Computed values

DFT-r2SCAN run on O vacancy near the interface of orthorhombic Hf0.5Zr0.5O2(100) on amorphous SiO2, d = 0.7 Å from interface 1, in the o-Hf0.5Zr0.5O2 region (remark: one site in one model; shallow levels aren't counted) finished: stable charge with the Fermi level at the VBM of orthorhombic Hf0.5Zr0.5O2 = 2 e, stable charge with the Fermi level at the CBM of orthorhombic Hf0.5Zr0.5O2 = 0.00 e